Simulation summary

Na₂MgF₄ (Pbam, #55) / r²SCAN, of the electrons alone, at long wavelengths / optical birefringence 0.009 / refr. index 1.362
Ba2CaI3Br3 (P-62m) / r²SCAN, of the electrons alone, at long wavelengths / optical birefringence 0.019 / refr. index 2.012
RbNbOCl₄ (C2, #5) / r²SCAN, of the electrons alone, at long wavelengths / optical birefringence 0.063 / refr. index 1.837
LiZnP (P6₃mc, #186) / r²SCAN, of the electrons alone, at long wavelengths / optical birefringence 0.103 / refr. index 3.139